Formula  Space group  Case  Method  Remark  Result
CS2  R-3c  -  r2SCAN+D3(BJ)  -  electron band mass 2.04 m0
T′-phase lanthanum cuprate  -  +1.6% biaxial strain parallel to (100), zero out-of-plane strain  r2SCAN meta-GGA  -  average nearest-neighbor distance ⟨dNN⟩ 2.223 Å; min. O–1NN distance 1.996 Å; d_max from O to its first coordination shell 2.394 Å
HfRhSn  Pnma, no. 62  -  r2SCAN meta-GGA  -  V/N 19.1 Å3/atom
YScN2  C2, no. 5  -  WC  doubtful: it includes the strain energy of another functional's geometry  formation energy per atom -1.94 eV atom⁻¹
zirconium(IV) sulfide  -  free-standing 2D crystal  GFN1-xTB (tight binding)  -  computed smallest valence-to-conduction band gap at the same k-point 1.125 eV
TiCo4Ge3  I4/mmm, no. 139  -  HSEsol  -  magnetic moment 0.48 Bohr magnetons per atom
Mg2LuBiO6  R3, no. 146  -  r2SCAN meta-GGA  doubtful  hole effective mass mh* harmonically averaged over directions 3.120 m0
Sr2PtCoSi2  P-4m2, no. 115  -0.8% equibiaxial strain in (001)  OFR2  -  V/N 23.0 Å3/atom
Hf5FeZn4  P4/mmm, no. 123  -  GGA-PBEsol  -  density 11.96 g cm⁻³; average nearest-neighbor distance ⟨dNN⟩ 2.780 Å; cell parameter a 3.207 Å; c 16.34 Å; avg. 1NN shell distance (Hf site) 2.887 Å
ScIrCoGe  F-43m, no. 216  -  WC  -  magnetic moment 0.25 Bohr magnetons per atom
Ba2Mg4NiPt  Pm, no. 6  -  HSE06 hybrid DFT  -  D(E) averaged from about 0.4 eV below to about 0.4 eV above EF 0.476 states/eV per atom
CaAgSe2  P4/mmm, no. 123  -  BLYP  -  computed energy gap 0.00 eV